crystal, space group, system, functional, remark, result
CrVO3, R3c, +0.5% biaxial strain in the (0001) plane, DFT (PBEsol), -, V/N 9.4 Å^3/atom
tetragonal ordered Ge0.25Sn0.75O, P4mm, at 3 GPa, PBE+U, doubtful: the gap is so narrow that the bands may be crossed or inverted, calculated minimum direct energy gap 0.134 eV
monoclinic Pb2TeO5, C2/m, -, DFT (r2SCAN), -, calculated electronic band gap 1.98 eV
tetragonal Fe4Pt5Ni7, P-4m2, +4.5% shear strain between [100] and [001], DFT (PBEsol), -, magnetic moment per atom 1.17 μB/atom
tantalum(IV) sulfide, -, "sheet, +0.75% biaxial strain in its plane", DFT (PBEsol), -, softest optical mode frequency at q = 0 (negative if unstable) 221.8 1/cm
orthorhombic manganese(II) selenide, Cmc21, "+2% uniaxial strain along [010], other dimensions held", DFT (PBEsol), -, magnetic moment per atom 0.00 μB/atom
Ga4Al4P3As5, Pm, -, PW91, -, electron band mass 0.15 m₀
rhombohedral LiCo2OF3, R3m, -, PBE+U, -, magnetic moment per atom 0.00 μB/atom